compound; symmetry; case; theory; remark; result
Ba8Ca; I4/mmm; (100) surface, 12.8 Å film; HSE; doubtful: the cells may differ in a second way, such as a distortion that only some of them made, so their differences needn't come from the stated change; average DOS within approximately ±0.2 eV of the Fermi level 1.346 states/eV per atom
Al3PAs2; Cmc21; (010) surface, 10.3 Å film; LDA; doubtful: it includes the strain energy of another functional's geometry; surface energy per unit area 0.90 J m⁻²
calcium tungsten nitride Ca₃W₂N₆; I4/mmm, tetragonal; (101) face, slab thickness = 3.8 Å; LDA; doubtful: it includes the strain energy of another functional's geometry; surface energy per unit area 1.27 J m⁻²
LiNa₄SbO₅; Cm, monoclinic; -; MACE-MPA-0 (machine-learned potential); -; average volume per atom 13.2 Å3/atom
Nb-W-Mo compound NbW₆Mo; Cmmm, orthorhombic; Hf atom occupying a W lattice site (site 2 of 3), 1-in-24 replacement; r²SCAN; -; average DOS within approximately ±0.4 eV of the Fermi level 0.405 states/eV per atom
Hf6Zr2CN7; Pmmm; neutral Hf vacancy (site 1 of 4), 32-atom cell; HSE; -; average DOS within approximately ±0.4 eV of the Fermi level 0.210 states/eV per atom
Al₂B₃P₄As; R3m, rhombohedral; -; r²SCAN; -; "a-axis lattice constant 3.496 angstrom; cell length c 43.89 angstrom"
TiP₂O₆F₂; P-3, trigonal; 2D sheet, thickness 1 layer; r²SCAN; -; E_vac − E_VBM 8.74 eV
magnesium scandium manganese sulfide Mg₂Sc₂MnS₆; -; thin (110)-oriented layer, about 10 Å thick, orientation given in the ordered crystal's axes, with tellurium in place of the outermost sulfur; mBEEF; -; net spin moment 0.45 μ_B/atom
Sr-Rh-Ag-Sn compound Sr₂Rh₄AgSn₃; P-4m2, tetragonal; neutral Sn vacancy defect (4-fold site), supercell size: 30 atoms, reference: pure elements; GGA-PBEsol; -; formation energy E_f 3.11 eV
CoRaTeO₆; P312, trigonal; neutral Ne at an interstitial site, calculated in a cell of 27 atoms; r²SCAN; -; largest displacement of a host atom 0.087 angstrom
CaMnF5; C2/c; Sn substituting for Mn, 1 in 4; HSE; not the ground state; "theoretical E_LUMO − E_HOMO 0.000 eV; total magnetization of the cell 13 Bohr magnetons; largest local magnetic moment (spin contribution) 3.906 Bohr magnetons"
Pt7Ag6; R-3m; (10-11) surface, 13.5 Å film; mBEEF; -; electron work function 4.84 eV
fcc copper; -; Ga substitutional, 1-in-27 replacement; PET-OMat-S (machine-learned potential); -; substitution energy E_sub -0.42 eV
HfSeTe; Cm, monoclinic; neutral Se vacancy defect (site 3 of 3), supercell size: 27 atoms, reference: pure elements; HSE06+D3(BJ); doubtful: it includes the strain energy of another functional's geometry; formation energy E_f 4.47 eV
Zr-Ag-In compound ZrAg₂In; P4mm, tetragonal; neutral In-on-Zr antisite defect, supercell size: 32 atoms, reference: pure elements; r²SCAN; -; formation energy E_f 0.04 eV
HfZr3Sb2P2; Cm; -; HISS; -; theoretical E_gap 0.00 eV
tantalum carbide Ta₆C₅; C2/m, monoclinic; -; r²SCAN; -; "ρ 14.45 g/cm³; mean NN distance 2.155 angstrom; a-axis lattice constant 5.445 angstrom; b-axis lattice constant 9.443 angstrom; cell length c 5.439 angstrom; angle between the a and c axes of the conventional cell 109.7 deg"
niobium sulfide Nb₃S₅; P1, triclinic; Ti atom occupying a Nb lattice site (site 3 of 6), 1-in-12 replacement; GGA-PBEsol; -; substitution energy E_sub -0.16 eV
Mg-Pt-Ag compound Mg₆PtAg₂; P-3m1, trigonal; (10-11) face, slab thickness = 14.7 Å; WC; doubtful: it includes the strain energy of another functional's geometry; surface energy per unit area 1.05 J m⁻²
D022 vanadium trialuminide; I4/mmm, tetragonal; Cd atom occupying a vanadium lattice site, 1-in-9 replacement; N12; -; average DOS within approximately ±0.4 eV of the Fermi level 0.385 states/eV per atom
TlCdInBr6; -; (11-20) film, about 10 Å thick; GGA-PBEsol; -; "a-axis lattice constant 7.111 angstrom; b-axis lattice constant 12.15 angstrom; mean NN distance 2.678 angstrom; thickness t measured between outermost atomic centres 10.65 angstrom"
Sc-Ni-Zn compound ScNiZn₄; Pmma, orthorhombic; Hf atom occupying a Sc lattice site, 1-in-4 replacement; N12; -; average DOS within approximately ±0.4 eV of the Fermi level 0.494 states/eV per atom
ordered In₀.₈Al₀.₂P₀.₈As₀.₂; I-4m2, tetragonal; (100) face, slab thickness = 8.3 Å; LDA; -; CBM depth below vacuum 4.20 eV
La-Ir compound LaIr₂; Fd-3m, cubic; -; WC; -; average DOS within approximately ±0.4 eV of the Fermi level 0.738 states/eV per atom
Ba2Sr2TiCoO8; Amm2; -; GGA-PBEsol; -; "ρ 5.966 g/cm³; mean NN distance 2.117 angstrom; a-axis lattice constant 5.449 angstrom; b-axis lattice constant 5.452 angstrom; cell length c 12.83 angstrom; average distance between Sr and its 9 nearest neighbours 2.673 angstrom"
barium magnesium silver silicide BaMg₂AgSi; I4mm, tetragonal; (100) face, slab thickness = 4.5 Å; vdW-DF2; -; theoretical E_gap 0.00 eV
delafossite CuLaO₂; R-3m, rhombohedral; Cd atom occupying a Cu lattice site, 12.5% Cd substitution; GGA-PBEsol; -; "total magnetization of the cell 1 Bohr magnetons; largest local magnetic moment (spin contribution) 0.136 Bohr magnetons"
Mg4HfSnO8; F-43m; -; HSE; -; "theoretical width of the largest electronic gap close to EF 4.447 eV; theoretical E_LUMO − E_HOMO 4.447 eV"
Ni₃GeSi; P-6m2, hexagonal; -; r²SCAN; -; average DOS within approximately ±0.2 eV of the Fermi level 0.427 states/eV per atom
Ga₇N₃Sb₄; R3, rhombohedral; -; GGA-PBEsol; -; average volume per atom 19.3 Å3/atom
WMoC2; Imm2; -; PET-MAD-S 1.6 (machine-learned potential); -; average volume per atom 10.5 Å3/atom